Relaxed structures from a DFT study of Fe on Si's site at the C core of the basal 90° Shockley partial in SiC (P63mc)

They can include metastable forms and reference structures, such as a clean host or a free molecule. Learned potentials proposed many of the starting structures, and made any amorphous part.

The defect in the dipole's cell (C448FeSi447, charge +2, net moment 2 μB), relaxed in r2SCAN:
896
Lattice="19.5527 -20.1928 -1.5565 17.7566 20.1928 1.5522 0 0 12.3107" pbc="T T T"
Si 8.943 -2.391 -0.181
C 8.886 -5.505 -0.063
C 17.579 -17.964 -0.015
Si 19.372 -17.34 -0.012
C 19.456 -15.449 -0.011
Si 15.941 -14.791 -0.012
Si 21.245 -14.824 -0.012
C 15.97 -12.903 -0.011
C 21.285 -12.922 -0.012
Si 14.207 -12.271 -0.012
Si 19.513 -12.287 -0.011
Si 24.853 -12.31 -0.017
C 14.204 -10.398 -0.013
C 19.521 -10.395 -0.011
C 24.865 -10.4 -0.012
Si 12.429 -9.787 -0.015
Si 17.742 -9.764 -0.011
Si 23.083 -9.757 -0.011
Si 28.433 -9.762 -0.013
C 12.409 -7.912 -0.02
C 17.719 -7.871 -0.01
C 23.075 -7.846 -0.008
C 28.441 -7.832 -0.007
Si 8.882 -7.358 -0.036
Si 14.17 -7.279 -0.013
Si 19.489 -7.241 -0.009
Si 24.856 -7.202 -0.007
Si 30.234 -7.208 -0.016
C 14.125 -5.4 -0.01
C 19.434 -5.35 -0.007
C 24.828 -5.288 -0.002
C 30.259 -5.289 -0.02
Si 10.635 -4.88 -0.02
Si 5.402 -4.826 -0.023
Si 15.872 -4.746 -0.006
Si 21.199 -4.708 -0.008
Si 32.08 -4.692 -0.012
Si 26.617 -4.625 0.03
C 10.635 -3.032 -0.01
C 5.485 -2.938 -0.022
C 15.767 -2.853 0.001
C 21.085 -2.811 -0.01
C 32.16 -2.784 -0.017
Si 13.983 -2.25 0.004
Si 3.786 -2.245 0.002
Si 19.263 -2.199 -0.004
Si 24.646 -2.125 0.012
Si 30.374 -2.115 -0.029
C 13.773 -0.361 0.025
C 19.056 -0.312 -0.001
C 36.008 -0.303 -0.008
C 26.565 -2.686 0.087
C 4.074 -0.351 0.054
Si 5.965 0.24 0.118
Si 11.988 0.251 0.076
Si 27.184 0.545 0.353
Si 9.412 0.242 1.25
C 8.063 -3.028 1.363
Si 25.068 0.536 1.419
C 8.979 2.11 1.441
C 20.234 -17.981 1.529
C 22.122 -15.468 1.528
C 16.807 -15.431 1.526
Si 23.921 -14.852 1.523
Si 18.586 -14.806 1.527
C 13.326 -12.881 1.527
C 18.624 -12.912 1.527
C 23.955 -12.942 1.524
Si 16.857 -12.279 1.527
Si 22.179 -12.296 1.527
C 11.549 -10.408 1.525
C 16.859 -10.396 1.527
C 22.191 -10.396 1.528
C 27.54 -10.409 1.526
Si 9.773 -9.807 1.522
Si 15.084 -9.773 1.526
Si 20.408 -9.762 1.529
Si 25.76 -9.756 1.527
C 9.764 -7.942 1.51
C 15.061 -7.89 1.525
C 20.39 -7.862 1.53
C 25.761 -7.834 1.531
Si 11.527 -7.322 1.523
Si 16.823 -7.255 1.529
Si 22.166 -7.228 1.531
Si 27.547 -7.192 1.536
C 6.253 -5.46 1.513
C 11.503 -5.455 1.525
C 16.769 -5.369 1.532
C 22.117 -5.331 1.532
C 27.555 -5.27 1.546
Si 8.024 -4.883 1.457
Si 13.239 -4.784 1.529
Si 18.524 -4.726 1.532
Si 23.89 -4.68 1.534
Si 29.382 -4.661 1.533
C 2.886 -2.873 1.534
C 13.161 -2.891 1.541
C 18.409 -2.832 1.535
C 23.777 -2.783 1.535
C 29.451 -2.76 1.532
Si 6.363 -2.364 1.523
Si 11.393 -2.304 1.531
Si 16.607 -2.216 1.542
Si 21.937 -2.178 1.533
Si 33.114 -2.176 1.526
C 1.351 -0.318 1.542
C 21.697 -0.294 1.531
C 33.353 -0.281 1.503
Si 19.893 0.329 1.541
Si 35.161 0.339 1.524
Si 29.929 0.402 1.518
C 3.36 2.191 1.546
C 19.728 2.22 1.544
Si 5.187 2.795 1.543
Si 10.766 2.775 1.533
Si 21.469 2.867 1.541
Si 31.861 2.9 1.542
C 5.254 4.694 1.537
C 10.695 4.669 1.54
C 16.072 4.714 1.546
C 21.398 4.749 1.545
C 31.922 4.782 1.542
Si 7.058 5.314 1.52
Si 12.478 5.325 1.545
Si 17.842 5.357 1.545
Si 28.428 5.462 1.547
C 7.079 7.231 1.533
C 12.447 7.232 1.544
C 17.8 7.251 1.544
C 23.12 7.282 1.546
C 28.427 7.324 1.542
Si 10.658 7.859 1.543
Si 16.016 7.873 1.545
Si 21.342 7.887 1.544
Si 26.652 7.917 1.547
C 10.659 9.775 1.545
C 16.007 9.766 1.545
C 21.328 9.764 1.541
C 26.644 9.777 1.537
Si 14.23 10.404 1.546
Si 19.557 10.394 1.543
Si 24.867 10.381 1.538
C 24.865 12.249 1.533
C 14.25 12.311 1.547
C 19.569 12.285 1.543
Si 16.039 12.929 1.546
Si 21.344 12.893 1.54
C 16.093 14.825 1.547
C 21.385 14.776 1.539
Si 17.889 15.448 1.546
Si 16.253 17.993 1.549
Si 27.657 -2.104 1.601
C 11.157 -0.411 1.598
C 16.388 -0.33 1.559
Si 3.161 0.302 1.558
Si 14.568 0.289 1.585
C 14.388 2.181 1.557
C 30.085 2.29 1.555
C 24.917 2.382 1.552
Si 16.16 2.825 1.55
Si 26.665 2.997 1.598
C 26.667 4.847 1.571
Si 23.147 5.405 1.55
C 18.002 17.346 1.551
C 28.154 -0.242 1.717
C 6.752 -0.527 1.751
C 8.274 -0.529 2.475
Si 8.805 -2.359 2.906
Si 8.881 -7.343 3.043
C 8.876 -5.479 3.017
Si 10.615 -4.83 3.049
Si 24.681 -2.127 3.045
C 24.41 -0.241 3.003
C 30.8 -0.25 3.016
Si 7.941 2.731 2.99
C 7.957 4.646 3.037
C 17.575 -17.964 3.064
Si 19.369 -17.34 3.067
C 19.454 -15.449 3.066
Si 15.951 -14.779 3.066
Si 21.243 -14.823 3.066
C 15.977 -12.896 3.067
C 21.283 -12.922 3.066
Si 14.209 -12.274 3.067
Si 19.512 -12.287 3.067
Si 24.855 -12.313 3.062
C 14.206 -10.401 3.066
C 19.52 -10.396 3.068
C 24.867 -10.402 3.066
Si 12.432 -9.792 3.063
Si 17.741 -9.766 3.067
Si 23.084 -9.758 3.067
Si 28.433 -9.762 3.068
C 12.416 -7.922 3.057
C 17.718 -7.873 3.068
C 23.075 -7.847 3.069
C 28.441 -7.832 3.075
Si 14.172 -7.281 3.062
Si 19.488 -7.242 3.069
Si 24.857 -7.203 3.07
Si 30.234 -7.208 3.077
C 14.129 -5.403 3.064
C 19.432 -5.351 3.072
C 24.83 -5.291 3.07
C 30.26 -5.29 3.084
Si 5.403 -4.824 3.06
Si 15.872 -4.745 3.071
Si 21.197 -4.71 3.071
Si 32.085 -4.699 3.074
Si 26.62 -4.627 3.075
C 5.489 -2.944 3.065
C 10.57 -2.932 3.056
C 15.766 -2.851 3.079
C 21.08 -2.816 3.072
C 32.178 -2.8 3.077
C 26.571 -2.69 3.075
Si 3.778 -2.251 3.074
Si 13.977 -2.246 3.087
Si 19.261 -2.2 3.075
Si 30.406 -2.12 3.07
C 3.972 -0.352 3.102
C 13.696 -0.363 3.144
C 19.048 -0.315 3.075
C 36.001 -0.302 3.071
Si 5.762 0.241 3.137
Si 0.506 0.321 3.087
Si 17.246 0.313 3.088
Si 22.549 0.361 3.051
Si 32.561 0.368 3.054
C 6.072 2.13 3.067
C 11.668 2.125 3.098
C 17.073 2.205 3.086
C 22.357 2.246 3.082
C 32.709 2.257 3.076
C 27.528 2.375 3.145
Si 2.489 2.83 3.089
Si 13.461 2.789 3.097
Si 18.828 2.845 3.081
Si 24.071 2.933 3.102
Si 34.488 2.874 3.075
Si 29.28 3.002 3.089
C 13.381 4.685 3.086
C 18.744 4.73 3.082
C 24.033 4.8 3.099
C 29.301 4.851 3.081
Si 9.762 5.286 3.074
Si 15.162 5.339 3.086
Si 20.502 5.374 3.083
Si 25.783 5.447 3.105
Si 31.072 5.44 3.081
C 9.76 7.211 3.08
C 15.124 7.241 3.084
C 20.464 7.262 3.082
C 25.771 7.311 3.089
Si 7.979 7.865 3.076
Si 13.336 7.864 3.085
Si 18.684 7.879 3.082
Si 23.994 7.903 3.084
Si 29.312 7.922 3.081
C 13.333 9.769 3.085
C 18.672 9.765 3.082
C 23.983 9.769 3.078
Si 11.554 10.42 3.084
Si 16.899 10.4 3.083
Si 22.21 10.388 3.08
C 11.568 12.344 3.086
C 16.917 12.298 3.084
C 22.215 12.268 3.078
Si 18.697 12.916 3.082
Si 23.988 12.862 3.071
Si 13.366 12.951 3.085
C 18.751 14.807 3.083
C 13.409 14.853 3.085
Si 20.535 15.423 3.08
Si 15.22 15.466 3.086
C 15.324 17.367 3.086
Si 18.908 17.977 3.089
Si 11.825 0.228 3.199
Si 27.864 0.57 3.43
Si 8.329 0.216 4.296
C 8.051 -3.01 4.492
Si 29.982 0.543 4.487
C 8.796 2.08 4.514
C 20.232 -17.98 4.606
Si 22.039 -17.36 4.609
C 22.122 -15.467 4.605
C 16.805 -15.433 4.605
Si 23.921 -14.851 4.6
Si 18.586 -14.808 4.606
C 13.323 -12.887 4.606
C 18.623 -12.913 4.606
C 23.955 -12.942 4.601
Si 16.858 -12.279 4.606
Si 22.179 -12.297 4.604
C 11.55 -10.408 4.602
C 16.859 -10.396 4.607
C 22.191 -10.396 4.606
C 27.539 -10.413 4.604
Si 9.773 -9.809 4.597
Si 15.084 -9.772 4.605
Si 20.409 -9.761 4.606
Si 25.76 -9.757 4.605
C 9.764 -7.945 4.581
C 15.06 -7.888 4.604
C 20.392 -7.86 4.608
C 25.76 -7.833 4.609
Si 11.527 -7.322 4.588
Si 16.822 -7.255 4.607
Si 22.169 -7.225 4.608
Si 27.543 -7.183 4.614
C 6.254 -5.467 4.591
C 11.504 -5.455 4.581
C 16.768 -5.369 4.61
C 22.124 -5.326 4.609
C 27.533 -5.246 4.625
Si 8.016 -4.873 4.553
Si 13.246 -4.797 4.604
Si 18.524 -4.727 4.611
Si 23.901 -4.673 4.608
Si 29.337 -4.611 4.609
C 2.884 -2.869 4.613
C 13.177 -2.915 4.615
C 18.408 -2.833 4.614
C 23.81 -2.767 4.6
C 29.335 -2.633 4.605
Si 11.411 -2.364 4.628
Si 6.368 -2.306 4.599
Si 16.608 -2.216 4.619
Si 21.949 -2.177 4.605
Si 33.125 -2.177 4.607
C 1.355 -0.319 4.636
C 16.403 -0.33 4.627
C 21.7 -0.294 4.585
C 33.356 -0.282 4.604
Si 14.594 0.29 4.646
Si 19.892 0.329 4.606
Si 35.16 0.339 4.614
Si 25.116 0.392 4.595
C 3.368 2.186 4.631
C 14.4 2.182 4.63
C 19.723 2.22 4.619
C 24.96 2.285 4.631
C 30.138 2.388 4.621
Si 10.686 2.691 4.609
Si 5.2 2.783 4.626
Si 16.165 2.827 4.625
Si 21.464 2.867 4.618
Si 31.894 2.94 4.617
C 10.657 4.621 4.618
C 5.258 4.685 4.618
C 16.075 4.715 4.623
C 21.396 4.75 4.621
C 26.664 4.834 4.646
C 31.94 4.809 4.618
Si 7.064 5.296 4.597
Si 12.457 5.3 4.621
Si 17.843 5.358 4.622
Si 23.141 5.417 4.627
Si 28.427 5.451 4.63
C 7.082 7.221 4.611
C 12.438 7.217 4.621
C 17.801 7.252 4.621
C 23.116 7.289 4.623
C 28.427 7.317 4.622
Si 10.655 7.857 4.619
Si 16.016 7.872 4.622
Si 21.34 7.889 4.621
Si 26.652 7.915 4.625
C 10.658 9.773 4.622
C 16.007 9.766 4.622
C 21.327 9.766 4.619
C 26.644 9.775 4.614
Si 14.23 10.406 4.622
Si 19.556 10.395 4.62
Si 24.868 10.382 4.615
C 14.25 12.313 4.623
C 19.569 12.285 4.621
C 24.866 12.253 4.609
Si 16.039 12.93 4.623
Si 21.343 12.894 4.618
C 16.093 14.826 4.623
C 21.385 14.776 4.617
Si 17.888 15.449 4.623
C 18 17.349 4.627
Si 16.25 17.994 4.626
Si 27.384 -2.075 4.668
C 6.586 -0.409 4.674
Si 3.172 0.297 4.657
Si 26.668 2.979 4.671
C 11.014 -0.533 4.844
C 26.895 -0.235 4.781
C 9.474 -0.559 5.51
Si 8.967 -2.392 5.964
C 17.579 -17.965 6.141
Si 19.372 -17.341 6.145
C 19.456 -15.449 6.145
Si 15.941 -14.792 6.144
Si 21.245 -14.824 6.145
C 15.97 -12.903 6.144
C 21.284 -12.923 6.144
Si 14.207 -12.272 6.143
Si 19.513 -12.287 6.144
Si 24.855 -12.314 6.14
C 14.204 -10.399 6.143
C 19.521 -10.396 6.145
C 24.867 -10.403 6.144
Si 12.429 -9.788 6.141
Si 17.742 -9.764 6.145
Si 23.084 -9.759 6.145
Si 28.433 -9.763 6.142
C 12.41 -7.914 6.136
C 17.719 -7.871 6.145
C 23.075 -7.847 6.147
C 28.441 -7.833 6.148
Si 8.881 -7.358 6.117
Si 14.17 -7.281 6.143
Si 19.489 -7.241 6.147
Si 24.857 -7.202 6.148
Si 30.234 -7.208 6.14
C 8.887 -5.507 6.088
C 14.126 -5.402 6.147
C 19.434 -5.35 6.149
C 30.259 -5.289 6.135
Si 10.641 -4.889 6.135
Si 5.4 -4.825 6.125
Si 15.872 -4.747 6.15
Si 21.199 -4.709 6.148
Si 32.08 -4.692 6.143
C 10.645 -3.056 6.147
C 5.476 -2.94 6.119
C 21.085 -2.812 6.146
C 32.161 -2.784 6.138
Si 30.374 -2.115 6.127
C 24.252 -0.262 6.106
C 36.006 -0.304 6.148
C 30.642 -0.22 6.081
Si 22.493 0.355 6.134
Si 32.503 0.375 6.125
Si 7.949 2.722 6.098
C 7.961 4.639 6.136
Si 23.988 12.859 6.149
C 24.828 -5.288 6.153
Si 26.617 -4.625 6.185
C 15.769 -2.855 6.158
C 26.565 -2.686 6.242
Si 13.985 -2.253 6.161
Si 3.778 -2.245 6.155
Si 19.263 -2.199 6.151
Si 24.646 -2.125 6.168
C 4.044 -0.351 6.215
C 13.777 -0.364 6.188
C 19.056 -0.313 6.155
Si 11.986 0.232 6.234
Si 0.497 0.323 6.164
Si 17.241 0.313 6.168
C 6.098 2.132 6.182
C 11.688 2.122 6.153
C 17.071 2.204 6.166
C 22.35 2.246 6.154
C 32.699 2.258 6.154
C 27.517 2.356 6.222
Si 13.469 2.799 6.159
Si 18.828 2.842 6.161
Si 24.067 2.936 6.153
Si 34.484 2.871 6.157
Si 29.271 2.955 6.175
C 13.384 4.69 6.16
C 18.744 4.729 6.161
C 24.031 4.801 6.159
C 29.295 4.822 6.167
Si 9.762 5.285 6.152
Si 15.164 5.341 6.159
Si 20.502 5.373 6.161
Si 25.783 5.445 6.178
Si 31.066 5.43 6.159
C 9.761 7.21 6.157
C 15.125 7.241 6.16
C 20.464 7.261 6.16
C 25.771 7.31 6.166
Si 7.98 7.861 6.153
Si 13.337 7.862 6.159
Si 18.684 7.878 6.16
Si 23.994 7.903 6.162
Si 29.312 7.923 6.158
C 13.334 9.766 6.16
C 18.672 9.765 6.159
C 23.983 9.768 6.155
Si 11.556 10.414 6.161
Si 16.898 10.399 6.16
Si 22.21 10.387 6.157
C 11.574 12.332 6.164
C 16.917 12.298 6.161
C 22.215 12.267 6.155
Si 13.368 12.948 6.164
Si 18.697 12.916 6.16
C 13.415 14.849 6.166
C 18.749 14.808 6.161
Si 20.533 15.425 6.158
Si 15.223 15.465 6.164
C 15.331 17.365 6.166
Si 18.907 17.978 6.169
Si 5.907 0.237 6.25
Si 27.184 0.545 6.509
Si 9.395 0.213 7.351
C 8.059 -3.036 7.509
Si 8.025 -4.892 7.608
Si 25.068 0.536 7.574
C 8.969 2.089 7.584
C 20.233 -17.981 7.687
C 22.122 -15.469 7.685
C 16.807 -15.431 7.682
Si 23.922 -14.854 7.681
Si 18.586 -14.806 7.682
C 13.326 -12.881 7.683
C 18.623 -12.912 7.682
C 23.955 -12.944 7.68
Si 16.857 -12.279 7.682
Si 22.179 -12.297 7.682
C 11.549 -10.408 7.681
C 16.859 -10.396 7.682
C 22.191 -10.396 7.684
C 27.54 -10.411 7.681
Si 9.772 -9.808 7.677
Si 15.084 -9.774 7.682
Si 20.408 -9.762 7.684
Si 25.76 -9.757 7.683
C 9.763 -7.943 7.664
C 15.061 -7.89 7.681
C 20.39 -7.862 7.685
C 25.761 -7.834 7.686
Si 11.528 -7.325 7.68
Si 16.823 -7.255 7.685
Si 22.166 -7.228 7.686
Si 27.548 -7.192 7.691
C 6.252 -5.463 7.663
C 11.504 -5.461 7.684
C 16.769 -5.369 7.688
C 22.117 -5.332 7.688
C 27.555 -5.27 7.701
Si 13.238 -4.785 7.685
Si 18.525 -4.726 7.688
Si 23.89 -4.68 7.689
Si 29.382 -4.661 7.688
C 2.883 -2.875 7.689
C 13.158 -2.892 7.699
C 18.41 -2.832 7.691
C 23.777 -2.783 7.691
C 29.451 -2.76 7.688
Si 6.347 -2.39 7.66
Si 11.387 -2.312 7.681
Si 16.607 -2.216 7.699
Si 21.938 -2.178 7.689
Si 33.114 -2.176 7.682
C 1.343 -0.319 7.703
C 16.39 -0.329 7.717
C 21.697 -0.294 7.686
C 33.352 -0.281 7.659
Si 3.148 0.3 7.715
Si 14.571 0.289 7.74
Si 19.894 0.329 7.696
Si 35.161 0.339 7.68
Si 29.93 0.402 7.673
C 3.357 2.189 7.706
C 14.386 2.181 7.71
C 19.728 2.22 7.699
C 30.085 2.29 7.711
C 24.917 2.382 7.707
Si 5.185 2.792 7.698
Si 10.759 2.764 7.682
Si 16.159 2.825 7.704
Si 21.469 2.867 7.696
Si 31.861 2.9 7.697
C 5.254 4.689 7.696
C 10.691 4.661 7.694
C 16.071 4.714 7.7
C 21.398 4.749 7.7
C 26.667 4.847 7.726
C 31.922 4.782 7.697
Si 7.061 5.298 7.674
Si 12.475 5.32 7.699
Si 17.841 5.357 7.699
Si 23.147 5.405 7.705
Si 28.428 5.462 7.702
C 7.082 7.221 7.691
C 12.446 7.229 7.699
C 17.8 7.251 7.699
C 23.12 7.282 7.701
C 28.427 7.324 7.697
Si 10.657 7.856 7.697
Si 16.015 7.872 7.699
Si 21.342 7.886 7.699
Si 26.652 7.917 7.702
C 10.659 9.772 7.7
C 16.007 9.766 7.699
C 21.328 9.763 7.696
C 26.644 9.776 7.692
Si 14.23 10.404 7.7
Si 19.557 10.394 7.698
Si 24.867 10.38 7.693
C 24.865 12.247 7.686
C 14.25 12.31 7.702
C 19.569 12.285 7.698
Si 16.039 12.929 7.701
Si 21.343 12.893 7.694
C 16.093 14.825 7.703
C 21.383 14.775 7.693
Si 17.888 15.448 7.701
C 18 17.346 7.706
Si 16.252 17.993 7.705
Si 27.657 -2.104 7.756
C 11.134 -0.418 7.758
Si 26.665 2.997 7.753
C 6.713 -0.552 7.864
C 28.155 -0.242 7.873
C 8.17 -0.584 8.539
Si 8.785 -2.385 9.065
Si 7.955 2.696 9.144
C 17.575 -17.964 9.22
Si 19.368 -17.339 9.223
C 19.453 -15.448 9.222
Si 15.951 -14.779 9.222
Si 21.242 -14.822 9.222
C 15.977 -12.896 9.222
C 21.283 -12.922 9.221
Si 14.209 -12.274 9.223
Si 19.511 -12.287 9.222
Si 24.856 -12.314 9.216
C 14.206 -10.401 9.222
C 19.52 -10.396 9.223
C 24.868 -10.402 9.221
Si 12.432 -9.792 9.219
Si 17.741 -9.765 9.222
Si 23.084 -9.759 9.223
Si 28.433 -9.761 9.222
C 12.415 -7.922 9.215
C 17.718 -7.873 9.223
C 23.076 -7.847 9.224
C 28.441 -7.832 9.23
Si 8.88 -7.346 9.198
Si 14.171 -7.281 9.219
Si 19.488 -7.242 9.225
Si 24.857 -7.203 9.225
Si 30.234 -7.208 9.232
C 8.874 -5.483 9.173
C 14.128 -5.401 9.221
C 19.433 -5.351 9.227
C 24.83 -5.291 9.225
C 30.261 -5.289 9.239
Si 5.4 -4.837 9.212
Si 10.612 -4.835 9.203
Si 15.871 -4.745 9.227
Si 21.198 -4.71 9.227
Si 32.086 -4.699 9.229
Si 26.62 -4.627 9.23
C 5.484 -2.961 9.213
C 10.557 -2.932 9.209
C 15.764 -2.85 9.235
C 21.08 -2.816 9.227
C 32.178 -2.8 9.233
C 26.571 -2.69 9.231
Si 3.776 -2.257 9.228
Si 13.974 -2.244 9.241
Si 19.262 -2.2 9.231
Si 24.681 -2.127 9.2
Si 30.406 -2.12 9.225
C 19.05 -0.315 9.231
C 30.8 -0.25 9.172
C 35.999 -0.302 9.229
C 24.411 -0.241 9.159
Si 0.504 0.321 9.246
Si 17.248 0.314 9.244
Si 22.549 0.362 9.207
Si 32.56 0.368 9.21
C 6.081 2.112 9.224
C 17.073 2.206 9.24
C 22.357 2.247 9.237
C 32.708 2.257 9.231
Si 2.489 2.83 9.246
Si 13.465 2.792 9.25
Si 18.828 2.845 9.236
Si 34.487 2.874 9.231
Si 29.28 3.002 9.245
C 7.968 4.627 9.202
C 13.383 4.687 9.24
C 18.744 4.73 9.237
C 29.301 4.851 9.237
Si 9.771 5.284 9.23
Si 15.164 5.34 9.24
Si 20.502 5.375 9.238
Si 31.072 5.44 9.236
C 9.761 7.209 9.236
C 15.125 7.242 9.239
C 20.464 7.262 9.237
C 25.771 7.311 9.244
Si 7.981 7.862 9.231
Si 13.338 7.866 9.239
Si 18.684 7.878 9.237
Si 23.994 7.903 9.24
Si 29.312 7.922 9.237
C 13.333 9.77 9.239
C 18.672 9.764 9.237
C 23.983 9.768 9.233
Si 11.554 10.42 9.238
Si 16.898 10.399 9.238
Si 22.21 10.387 9.234
C 11.568 12.344 9.241
C 16.917 12.298 9.239
C 22.214 12.267 9.233
Si 18.697 12.915 9.237
Si 23.987 12.859 9.224
Si 13.366 12.951 9.24
C 18.749 14.806 9.239
C 13.409 14.852 9.24
Si 20.533 15.421 9.235
Si 15.22 15.466 9.241
C 15.324 17.367 9.242
Si 18.905 17.976 9.245
C 3.976 -0.357 9.257
C 13.692 -0.36 9.298
Si 5.771 0.226 9.271
Si 11.825 0.237 9.337
C 11.669 2.13 9.255
C 27.528 2.376 9.3
Si 24.071 2.933 9.257
C 24.033 4.8 9.254
Si 25.783 5.447 9.26
Si 27.864 0.57 9.585
Fe 8.372 0.245 10.392
Si 29.982 0.543 10.643
C 9.764 -7.944 10.738
Si 11.525 -7.32 10.745
C 6.252 -5.469 10.748
C 11.5 -5.449 10.738
Si 8.016 -4.886 10.712
C 8.048 -3.018 10.653
Si 6.356 -2.344 10.748
C 21.701 -0.294 10.74
C 8.87 2.132 10.719
C 20.232 -17.979 10.759
Si 22.04 -17.359 10.763
C 22.122 -15.466 10.758
C 16.805 -15.433 10.761
Si 23.921 -14.851 10.754
Si 18.585 -14.808 10.761
C 13.323 -12.887 10.761
C 18.623 -12.912 10.761
C 23.955 -12.942 10.755
Si 16.857 -12.279 10.762
Si 22.179 -12.296 10.759
C 11.549 -10.408 10.758
C 16.859 -10.396 10.762
C 22.191 -10.396 10.761
C 27.539 -10.41 10.758
Si 9.773 -9.809 10.753
Si 15.084 -9.772 10.76
Si 20.409 -9.761 10.761
Si 25.76 -9.756 10.76
C 15.06 -7.887 10.759
C 20.392 -7.86 10.763
C 25.76 -7.832 10.764
Si 16.823 -7.255 10.762
Si 22.169 -7.225 10.763
Si 27.543 -7.183 10.769
C 16.768 -5.368 10.765
C 22.124 -5.326 10.765
C 27.533 -5.246 10.78
Si 13.243 -4.793 10.759
Si 18.524 -4.726 10.766
Si 23.902 -4.673 10.763
Si 29.337 -4.611 10.765
C 2.888 -2.87 10.77
C 13.167 -2.907 10.768
C 18.408 -2.832 10.769
C 23.81 -2.767 10.756
C 29.335 -2.633 10.76
Si 11.4 -2.359 10.774
Si 16.608 -2.215 10.773
Si 21.949 -2.176 10.76
Si 33.125 -2.176 10.763
Si 27.384 -2.075 10.823
C 6.59 -0.462 10.808
C 1.363 -0.319 10.792
C 16.403 -0.329 10.781
C 33.355 -0.282 10.76
Si 3.183 0.296 10.813
Si 14.595 0.293 10.797
Si 19.893 0.329 10.761
Si 35.159 0.339 10.77
Si 25.116 0.393 10.75
C 3.374 2.185 10.787
C 14.402 2.185 10.784
C 19.723 2.22 10.774
C 24.96 2.285 10.786
C 30.138 2.388 10.776
Si 10.725 2.726 10.779
Si 5.208 2.776 10.784
Si 16.168 2.829 10.779
Si 21.464 2.867 10.773
Si 31.894 2.941 10.773
Si 26.668 2.979 10.827
C 10.675 4.644 10.776
C 5.263 4.679 10.773
C 16.076 4.717 10.778
C 21.396 4.75 10.777
C 26.664 4.834 10.802
C 31.94 4.809 10.774
Si 7.068 5.293 10.756
Si 12.469 5.313 10.777
Si 17.844 5.359 10.777
Si 23.141 5.417 10.782
Si 28.427 5.451 10.785
C 7.084 7.218 10.765
C 12.443 7.225 10.777
C 17.802 7.252 10.776
C 23.116 7.289 10.778
C 28.427 7.317 10.777
Si 10.657 7.859 10.774
Si 16.017 7.873 10.777
Si 21.339 7.889 10.776
Si 26.652 7.915 10.78
C 10.659 9.775 10.776
C 16.008 9.767 10.777
C 21.327 9.765 10.774
C 26.644 9.775 10.77
Si 14.231 10.407 10.777
Si 19.555 10.394 10.776
Si 24.867 10.381 10.77
C 14.25 12.313 10.778
C 19.568 12.284 10.776
C 24.865 12.252 10.764
Si 16.039 12.93 10.778
Si 21.341 12.89 10.772
C 16.093 14.826 10.779
C 21.382 14.771 10.772
Si 17.888 15.449 10.779
C 18.001 17.348 10.784
Si 16.25 17.994 10.783
C 26.895 -0.235 10.936
C 10.99 -0.514 10.989
C 9.525 -0.506 11.712
C 30.642 -0.22 12.236
C 24.253 -0.261 12.262
Si 0.5 0.323 12.318
Si 17.241 0.313 12.323
Si 22.493 0.355 12.289
Si 32.502 0.375 12.281
C 6.118 2.133 12.336
C 11.702 2.138 12.314
C 17.071 2.205 12.321
C 22.35 2.246 12.309
C 32.698 2.258 12.31
Si 7.967 2.738 12.275
Si 13.481 2.806 12.318
Si 18.828 2.843 12.316
Si 24.067 2.936 12.308
Si 34.484 2.871 12.312
Si 29.271 2.955 12.33
C 7.966 4.653 12.296
C 13.39 4.696 12.317
C 18.744 4.729 12.316
C 24.031 4.801 12.314
C 29.295 4.822 12.323
Si 9.769 5.295 12.31
Si 15.168 5.345 12.316
Si 20.502 5.374 12.316
Si 25.783 5.445 12.334
Si 31.065 5.43 12.314
C 9.762 7.216 12.313
C 15.128 7.244 12.316
C 20.465 7.261 12.316
C 25.771 7.31 12.321
Si 7.98 7.865 12.307
Si 13.34 7.866 12.315
Si 18.684 7.878 12.316
Si 23.994 7.903 12.317
Si 29.312 7.923 12.314
C 13.335 9.769 12.316
C 18.672 9.764 12.315
C 23.983 9.768 12.311
Si 11.556 10.416 12.316
Si 16.898 10.399 12.316
Si 22.209 10.386 12.312
C 11.574 12.333 12.319
C 16.916 12.298 12.317
C 22.214 12.266 12.311
Si 13.368 12.948 12.32
Si 18.697 12.916 12.315
Si 23.988 12.857 12.305
C 13.415 14.849 12.322
C 18.75 14.807 12.316
Si 20.534 15.424 12.314
Si 15.223 15.465 12.32
C 15.331 17.365 12.322
Si 18.909 17.977 12.326
C 27.516 2.356 12.377
